{"formula": "TiW7", "sg": "P4/mmm", "xc": "r2SCAN meta-GGA", "mass density [g cm⁻³]": 17.50, "ΔE vs. competing phases [meV/atom]": 0, "cohesive energy (E_coh) [eV atom⁻¹]": 7.62, "total density of states (TDOS) at EF [per eV per atom]": 0.35}
{"formula": "In2AgTe3I", "sg": "#1", "xc": "HSE06 hybrid DFT", "calculated band-gap energy [eV]": 1.64}
{"formula": "ordered Mg0.5Hg0.5Te", "sg": "#160", "xc": "r²SCAN+rVV10", "mass density [g cm⁻³]": 5.86, "ΔE vs. competing phases [meV/atom]": 11, "cohesive energy (E_coh) [eV atom⁻¹]": 2.48}
{"formula": "TaCs2Cl6", "sg": "#225", "xc": "r2SCAN meta-GGA", "remark": "the magnetic order is undecided", "total magnetic moment per atom [μ_B/atom]": 0.11}